LuNiC2 (#38), r2SCAN structure, axes a < b < c by HSE06 + Boltzmann transport with a constant mean free path (remark: the same calculation in r2SCAN missed its lab check; the lattice has imaginary phonons at 295 K in one or more functionals; so anisotropic that a polycrystal's value can lie far from the mean) → apparent carrier density 1/(e·abs(⟨RH⟩)) at 295 K 0.523 ×10²² cm⁻³, 295 K Hall mobility per nm of MFP 5.52 cm2/V·s
CaCu5 (P6/mmm), r2SCAN structure by PBEsol + Boltzmann transport with a constant mean free path (remark: the same calculation in r2SCAN missed its lab check) → apparent carrier density 1/(e·abs(⟨RH⟩)) at 295 K 4.85 ×10²² cm⁻³, 295 K Hall mobility per nm of MFP 1.36 cm2/V·s
Li3Pd (#225), r2SCAN structure by r²SCAN + Boltzmann transport with a constant mean free path (remark: this method missed its lab check) → apparent carrier density 1/(e·abs(⟨RH⟩)) at 295 K 2.33 ×10²² cm⁻³, 295 K Hall mobility per nm of MFP 2.05 cm2/V·s
Hg (elemental mercury) (#166), r2SCAN structure by HSE06 + Boltzmann transport with a constant mean free path (remark: the same calculation in r2SCAN missed its lab check; the lattice has imaginary phonons at 295 K in one or more functionals) → apparent carrier density 1/(e·abs(⟨RH⟩)) at 295 K 6.97 ×10²² cm⁻³, 295 K Hall mobility per nm of MFP 0.762 cm2/V·s
Rh2B (Pnma), r2SCAN structure, axes b < a < c by r²SCAN with spin–orbit coupling + Boltzmann transport with a constant mean free path (remark: the same calculation in r2SCAN missed its lab check) → apparent carrier density 1/(e·abs(⟨RH⟩)) at 295 K 8.80 ×10²² cm⁻³, 295 K Hall mobility per nm of MFP 0.539 cm2/V·s
Y2Ni2Ga (#71), r2SCAN structure, axes a < b < c by LAK + Boltzmann transport with a constant mean free path (remark: the same calculation in r2SCAN missed its lab check; so anisotropic that a polycrystal's value can lie far from the mean) → apparent carrier density 1/(e·abs(⟨RH⟩)) at 295 K 2.44 ×10²² cm⁻³, 295 K Hall mobility per nm of MFP 1.72 cm2/V·s
Sr3Al2Ge2 (Immm), r2SCAN structure, axes a < b < c by LAK + Boltzmann transport with a constant mean free path (remark: the same calculation in r2SCAN missed its lab check; so anisotropic that a polycrystal's value can lie far from the mean) → apparent carrier density 1/(e·abs(⟨RH⟩)) at 295 K 4.86 ×10²² cm⁻³, 295 K Hall mobility per nm of MFP 0.287 cm2/V·s
cubic Laves phase Al2Y, r2SCAN structure by PBEsol + Boltzmann transport with a constant mean free path (remark: the same calculation in r2SCAN missed its lab check) → apparent carrier density 1/(e·abs(⟨RH⟩)) at 295 K 2.89 ×10²² cm⁻³, 295 K Hall mobility per nm of MFP 1.27 cm2/V·s
TiCuGe (#62), r2SCAN structure, axes b < a < c by PBEsol + Boltzmann transport with a constant mean free path (remark: the same calculation in r2SCAN missed its lab check) → apparent carrier density 1/(e·abs(⟨RH⟩)) at 295 K 2.60 ×10²² cm⁻³, 295 K Hall mobility per nm of MFP 1.24 cm2/V·s
Ba2Mg3Si4 (#12), r2SCAN structure, axes b < a < c by HSE06 + Boltzmann transport with a constant mean free path (remark: the same calculation in r2SCAN missed its lab check) → apparent carrier density 1/(e·abs(⟨RH⟩)) at 295 K 0.632 ×10²² cm⁻³, 295 K Hall mobility per nm of MFP 0.940 cm2/V·s
ScAg4 (#87), r2SCAN structure by HSE06 + Boltzmann transport with a constant mean free path (remark: the same calculation in r2SCAN missed its lab check) → apparent carrier density 1/(e·abs(⟨RH⟩)) at 295 K 2.52 ×10²² cm⁻³, 295 K Hall mobility per nm of MFP 1.56 cm2/V·s
YRh3B2 (P6/mmm), r2SCAN structure by PBEsol + Boltzmann transport with a constant mean free path (remark: the same calculation in r2SCAN missed its lab check; so anisotropic that a polycrystal's value can lie far from the mean) → apparent carrier density 1/(e·abs(⟨RH⟩)) at 295 K 7.38 ×10²² cm⁻³, 295 K Hall mobility per nm of MFP 0.676 cm2/V·s
Zr2Al3 (#43), r2SCAN structure, axes c < a < b by HSE06 + Boltzmann transport with a constant mean free path (remark: the same calculation in r2SCAN missed its lab check; so anisotropic that a polycrystal's value can lie far from the mean) → apparent carrier density 1/(e·abs(⟨RH⟩)) at 295 K 1.37 ×10²² cm⁻³, 295 K Hall mobility per nm of MFP 2.27 cm2/V·s
TaSn2 (#70), r2SCAN structure, axes a < b < c by r²SCAN + Boltzmann transport with a constant mean free path (remark: this method missed its lab check; the bands' parts of the mean Hall coefficient nearly cancel, so unequal scattering could change even its sign) → apparent carrier density 1/(e·abs(⟨RH⟩)) at 295 K 7.06 ×10²² cm⁻³, 295 K Hall mobility per nm of MFP 0.477 cm2/V·s
BiRe2O6 (#15), r2SCAN structure, axes b < c < a by r²SCAN with spin–orbit coupling + Boltzmann transport with a constant mean free path (remark: the same calculation in r2SCAN missed its lab check; so anisotropic that a polycrystal's value can lie far from the mean) → apparent carrier density 1/(e·abs(⟨RH⟩)) at 295 K 1.68 ×10²² cm⁻³, 295 K Hall mobility per nm of MFP 1.14 cm2/V·s
La4MgIr (#216), r2SCAN structure by PBEsol + Boltzmann transport with a constant mean free path (remark: the same calculation in r2SCAN missed its lab check) → apparent carrier density 1/(e·abs(⟨RH⟩)) at 295 K 2.88 ×10²² cm⁻³, 295 K Hall mobility per nm of MFP 0.510 cm2/V·s